formula  space group  theory  N(EF) [per eV per atom]
Rh2Pt2Zn  C2/m  r2SCAN  0.86